Computed values

## Tm2MoSbO8 [Cmmm]
r²SCAN+U results
ΔE to next VB (same spin): 0.10 eV